Computed values

Compound	Space group	Method	Result	lab value
SbBr2F	Cm, No. 8	optB86b-vdW	mass per unit volume 4.45 g/cm^3; energy relative to the most stable decomposition products 27 meV per atom	-
AlPN2	Pmn2_1, No. 31	r2SCAN	mass per unit volume 2.77 g/cm^3; energy relative to the most stable decomposition products 197 meV per atom; cohesive energy of the solid 4.93 eV atom⁻¹	-
Pt2BeGa2Si	R3m, No. 160	r2SCAN	mass per unit volume 9.87 g/cm^3; electronic density of states at the Fermi level N(E_F) 0.345 per eV per atom	-
LaLuSe3	Cmcm, No. 63	rev-vdW-DF2	mass per unit volume 6.93 g/cm^3; energy relative to the most stable decomposition products -15 meV per atom	-
LiH2SI	Pmma, No. 51	r²SCAN+D4	mass per unit volume 2.82 g/cm^3; energy relative to the most stable decomposition products 10 meV per atom	-
ZrTcSi	P-62m, No. 189	r2SCAN	mass per unit volume 7.51 g/cm^3; energy relative to the most stable decomposition products -223 meV per atom; cohesive energy of the solid 6.49 eV atom⁻¹; electronic density of states at the Fermi level N(E_F) 0.30 per eV per atom	-
Ba2TiSi2O8	P4bm	r2SCAN	mass per unit volume 4.41 g/cm^3; energy relative to the most stable decomposition products -19 meV per atom; cohesive energy of the solid 6.43 eV atom⁻¹	density = 4.45 g/cm³ (fresnoite, single crystal, calculated from X-ray cell, X-ray density)
monoclinic double perovskite Sr2ScNbO6	-	r2SCAN	mass per unit volume 5.19 g/cm^3; energy relative to the most stable decomposition products -64 meV per atom; cohesive energy of the solid 6.53 eV atom⁻¹	-